{"formula": "amorphous SiO2 after drying, with 1.4 free OH/nm² and exposed, strained Si centers", "case": "surface Si atom (bonded to 3 O, and to O of the adsorbate; 1.5 Å below the adsorbate-free surface's top heavy atom) beside reacted BuPO3H2 (split into C4H10O3P (on Si) and H (on O)), adsorbate coverage of 0.69 per nm²", "xc": "PBEsol ΔSCF on r2SCAN+rVV10 geometries", "remark": "its lab check passed, but had no case like this; one small patch, and a learned potential made the glass; the surface is metastable, as it has a lower form; other products may be lower", "Si 2p3/2 core ionization energy (relative to the vacuum level of the surface with no adsorbate, calibrated using one experimental peak) [eV]": 108.90, "XPS chemical shift of Si 2p3/2 from the substrate component [eV]": 0.33}
{"formula": "Si(100)-(2×1), with one H on each dimer atom", "case": "reaction Si-H* + HfBr4 → Si-HfBr3* + HBr (ligand exchange on a hydrogen-ended surface), 1.18 nm² cell", "xc": "ωB97M-V//r2SCAN+rVV10", "remark": "not checked against measurements", "forward reaction barrier from the adsorbed state [eV]": 1.83, "apparent barrier referenced to separated reactants [eV]": 1.23, "ΔE‡_rev (adsorbed products) [eV]": 0.26, "max(Ej − Ei) over all states i and later states j of the reaction path, including the desorbed state [eV]": 1.93}
{"formula": "bare RuAl(110)", "case": "C atom (bonded to 3 H and N; one of 3 alike) of intact adsorbed AlH3(NMe3), coverage 1.00 per nm²", "xc": "r2SCAN ΔSCF on r2SCAN+rVV10 geometries", "remark": "not checked against measurements; partly dissociated, with a bond stretched by over 18%", "initial-state part of the C 1s shift (relative to C bonded to 3 H and N in gaseous AlH3(NMe3), after adding the adsorbate-free surface's work function) [eV]": 0.82}
{"formula": "electron-impact ion-pair formation from gas-phase TaCl2(NH2) giving TaCl(NH2)⁺ and Cl⁻", "xc": "PBE0-D3(BJ)//ωB97X-D3(BJ)", "remark": "not checked against measurements; a ground state's spin is unsure", "0 K thermochemical limit for the reaction [eV]": 8.44}